Calculations on the point defect B_C in C (carbon) [Fd-3m, No. 227] (1-in-32 replacement) with mBJ (remark: doubtful) yield a total magnetic moment per cell of 0.339 μB and a maximum atom-resolved spin moment of 0.030 μB.
With HSEsol, we obtain for the point defect Se_Cl in K2PdCl6 (potassium hexachloropalladate(IV)) [Fm-3m, No. 225] (1-in-24 replacement) (remark: doubtful) a total magnetic moment per cell of 3 μB and a maximum atom-resolved spin moment of 1.054 μB.
With DFT (PBEsol), we obtain for the neutral point defect H_i in GeNiTi [Pnma, No. 62] (supercell of 24 atoms) (remark: doubtful) a total magnetic moment per cell of 0.338 μB and a maximum atom-resolved spin moment of 0.023 μB.
With DFT (PBEsol), we obtain for a neutral Cd-on-Ga antisite in CdZnGa4O8 [F-43m] (28-atom cell) (remark: doubtful: the moment doesn't fit the electron count, so bands are partly filled on this k-mesh) a total magnetic moment per cell of 0.858 μB and a maximum atom-resolved spin moment of 0.111 μB.